First-principles data

crystal & symmetry & system & method & remark & isotropic hyperfine interaction with the ²⁹Si nucleus [MHz] & axial spin-dipolar term b of the ²⁹Si A-tensor (A∥ = a_iso + 2b) [MHz] \\
\hline
Si & - & carbon–carbon complex (C_{Si}–C_{i}), charge 0, spin 1, about D2d symmetry, nucleus: Si with 4 Si at 2.35 Å, 5.49 Å from the atom with the most spin, mean of 8 alike & HSE06 & the isotropic part lacks core polarization & -6.31 & -0.60 \\
4H-SiC & - & chlorine–vacancy complex (Cl_{C}–V_{C}), 4H polytype, charge +2, spin 1/2, on the quasi-cubic site of C and the quasi-cubic site of C, about C1 symmetry, nucleus: Si with 3 C at 1.87 to 1.91 Å and 1 Si at 2.62 Å, 3.2 Å from the atom with the most spin & DD-PBE0 on HSE06 geometries & the isotropic part lacks core polarization & -193 & -23.5 \\
Si2N2O & Cmc21 & vacancy of N, charge -2, spin 1/2, about C1 symmetry, nucleus: Si with 1 O at 1.69 Å, 2 N at 1.77 to 1.80 Å and 1 Si at 2.37 Å, 2.37 Å from the atom with the most spin & PBEsol on HSE06 geometries & the isotropic part lacks core polarization & -65.2 & -12.0 \\
β-Si3N4 & - & gold incorporated on the silicon sublattice, charge -2, spin 1/2, about C1 symmetry, nucleus: Si with 4 N at 1.66 to 1.75 Å, 3.17 Å from the atom with the most spin & PBEsol on HSE06 geometries & the isotropic part lacks core polarization & 9.42 & -1.22 \\